Compound; Symmetry; System; Method; Remark; Result
F migration toward the Ni/Si-terminated (111) face of NiSi from just beneath it; -; axis convention b < a < c, θ(F) = 1.3 nm⁻², hop from the preferred site 0–2.15 Å deep to the preferred adsorption site; r2SCAN+rVV10 on rescaled rev-vdW-DF2 geometries; "not checked against measurements; a host atom moved far off its site; metastable, as a structure with a displaced host atom lies lower; a whole plane shifted sideways, so it may depend on the slab's size; a lower minimum on the inner side makes the barrier from there higher; the saddle leads to a state with a displaced host atom; not the effective barrier, as the route passes a lower minimum that would trap the atom"; energy of the saddle point relative to the starting site (without zero-point energy) 0.09 eV
BaF2(111); -; reaction Ba* + 2 F* + TMEDA(g) → Ba vacancy + BaF2(TMEDA)(g) (TMEDA = tetramethylethylenediamine) at a top Ba atom (originally bonded to 7 F), 1.48 nm² cell; ωB97M-V//r2SCAN+rVV10; not checked against measurements; overall reaction energy per atom removed 4.92 eV
zincblende GaAs; -; Ir_{Ga}, charge +1, spin 1/2, about C3v symmetry, nucleus: As with 4 Ga at 2.45 to 2.46 Å, 6.22 Å from the atom with the most spin, mean of 3 alike; r2SCAN on HSE06 geometries; sensitive to the k-mesh; net spin on the atom (in its Voronoi cell) 0.019 electrons
α-cristobalite SiO2(101) with 4.9 single silanols per nm²; -; band of the symmetric N-C stretch of CH3 bonded to N (3 modes per cell) at the reacting site after the step Zn-O-H* + Hf(NMe2)4 → Zn-O-Hf(NMe2)3* + HNMe2 (earlier: ZnMe2 binds at O-H and loses Me as CH4, then H2O replaces the grafted group's Me with OH, releasing CH4), 1.6 nm² cell; rev-vdW-DF2; "not checked against measurements; the product may have lower forms"; infrared intensity (per cell, field normal to the surface) 16 km/mol
bond cleavage in SiH3N(CH3)2* yielding SiH2N(CH3)2* and H* on the Co/Si-terminated (100) facet of CoSi decorated with Si adatoms at 13.7 nm⁻²; -; supercell area of 1.17 nm²; r2SCAN+rVV10//rev-vdW-DF2; "the same calculation in rev-vdW-DF2 missed its lab check on clean surfaces' barriers; the slab's lower magnetic state isn't used"; "activation barrier from the adsorbed reactant 0.78 eV; energy of the transition state relative to the gas-phase reactant -0.29 eV"
an α-In2Se3-type monolayer of Al2Se2Te (Se-Al-Se-Al-Te from the bottom); -; the polar form is the one with its fourfold metal below, in a form with the polarity reversed, on its own relaxed lattice; r2SCAN+rVV10; not checked against measurements; energy relative to the polar form 84.01 meV per 5-atom cell
o-HfO2; Pca21, #29; (N_{O} + Sc_{Hf}) complex, charge +3, spin 1/2, on the O site with 3 Hf at a mean 2.10 Å, about C1 symmetry, nucleus: N with 2 O at 1.34 to 1.35 Å, 1 Sc at 2.29 Å and 1 Hf at 2.30 Å, part of the defect and with the most spin; r2SCAN on HSE06 geometries; "the electron may be partly the host's own; in a test radical the isotropic part was over 25% off the all-electron value"; "isotropic ¹⁴N hyperfine coupling a 45.1 MHz; axial ¹⁴N hyperfine coupling b (A∥ = a + 2b) 34.5 MHz"
formation of CH3CH(CH3)O* and H* from CH3CH(CH3)OH* on the Ru(0001) slab with Cp preadsorbed at a surface density of 1.9 nm⁻²; -; supercell area of 1.59 nm²; rev-vdW-DF2; this method missed its lab check on clean surfaces' barriers; activation barrier from the adsorbed reactant 0.55 eV
β-Si3N4; P63/m, #176; K_{Si}, 1E20 defects/cm3 of charge -3, K shifted off its lattice site (interstitial-like, adjacent vacancy), phonon scattering by carriers not included; r2SCAN + T-matrix and Boltzmann transport; "this method missed its lab check on dopants that give free carriers; the defect's scattering is probably a little low; this method makes the pure crystal's conductivity far too high; rough, as a distortion around the defect is nearly unstable"; "mean phonon-defect scattering rate (2 THz) 1.6 ns⁻¹; mean phonon-defect scattering rate (3 THz) 130 ns⁻¹; mean phonon-defect scattering rate (4 THz) 27 ns⁻¹; mean phonon-defect scattering rate (6 THz) 170 ns⁻¹; mean phonon-defect scattering rate (8 THz) 240 ns⁻¹; mean phonon-defect scattering rate (12 THz) 210 ns⁻¹"
Si vacancy with N in place of C beside it near the interface of SiO2 on the polar faces of 4H-SiC; -; in the 4H-SiC, 3.2 Å away from interface 1 with SiO2, Si face (0001); HISS; "one site in one model; one charge is only metastable; the defect moves or rebonds away from this site; includes a wider rearrangement of the stack; its rebonding leaves an atom further out short of a bond; a broken-symmetry spin state; the same calculation in HSE06 missed its lab check"; transition level above valence band of 4H-SiC (+1/0) -0.33 eV
amorphous In-Zn oxide (In:Zn = 5:1); -; "O atom (bonded to 4 In; 2.78 Å from the defect) at an O vacancy holding two H (charge 0; as two H on metals; the missing O was bonded to 2 In and 1 Zn; nearest metals Zn at 1.9 Å, In at 2.2 Å, In at 2.4 Å, Zn at 3.2 Å and In at 3.4 Å)"; LAK on r2SCAN geometries; "such values missed their lab check; a learned potential made the glass; the structure isn't a minimum in HSE06"; quadrupole coupling C_Q of ¹⁷O 1.67 MHz
a regular Hf atom (as a self-trapping site) near the interface of HfO2/SiO2 on Si0.75Ge0.25(001) strained to Si; -; 0.7 Å into the amorphous SiO2 from interface 2, the first interface of SiO2 with HfO2, at a site bonded to 5 O; TASK; "one site in one model; one charge is only metastable; the same calculation in HSE06 missed its lab check"; transition level above valence band of Si0.75Ge0.25 (0/-1) 1.25 eV
a-InGaZnO (In:Ga:Zn = 3:2:1); -; O atom (bonded to 3 In and 1 Zn at 2.00 to 2.27 Å), quenched structure 7, no defects; r2SCAN with semicore states; "such values missed their lab check; a learned potential made the glass; the sign means little, as η is near 1"; quadrupole coupling C_Q of ¹⁷O -1.45 MHz
a-InGaZnO (In:Ga:Zn = 10:1:1); -; "O atom (bonded to 3 In and 1 Zn; 2.94 Å from the defect) at an O vacancy with one H 2.1 Å away (charge -1; as H on metal; the missing O was bonded to 3 In and 1 Zn; the metals nearest to the vacant site are In at 1.6 Å, In at 1.8 Å, Zn at 2.4 Å, In at 2.8 Å and In at 3.5 Å)"; LAK on r2SCAN geometries; "such values missed their lab check; a learned potential made the glass; it may ionize in a larger cell; metals trap two of the electrons, and in HSE06 such forms are almost never as stable as charge +1"; quadrupole coupling C_Q of ¹⁷O -3.48 MHz
Al2Ti; Cmmm, #65; Cl at a vacancy of Ti near Ti on Al's site, replacing one 4j Al atom, with the a axis shorter than b; LAK + defect scattering theory; not checked against measurements; residual resistivity in the dilute limit (averaged over directions) 88.5 μΩ cm per at.%
alpha-Al2O3; R-3c, #167; (C_{O} + Y_{Al}) complex, charge +1, spin 1/2, about C1 symmetry, nucleus: C with 1 O at 1.54 Å, 3 Al at 1.98 to 2.10 Å and 1 Y at 2.49 Å, part of the defect and with the most spin; HSE06; a lower, rearranged state exists; "principal ¹³C hyperfine value (smallest in size) 0.54 MHz; principal ¹³C hyperfine value (middle in size) 3.84 MHz; principal ¹³C hyperfine value (largest in size) 215 MHz; core-polarization part of the isotropic ¹³C hyperfine coupling -79.9 MHz"